DFT results

1. ordered BeSnAs1.5P0.5 in C2, V_Sn: DFT-HSE06 transition level above valence band (+1/0) 0.16 eV, transition level below conduction band (+1/0) 1.20 eV
2. Cu2CdGeTeS3 in Cm, Al_Ge: DFT-HSE06 transition level above valence band (0/-1) 0.05 eV, transition level below conduction band (0/-1) 1.15 eV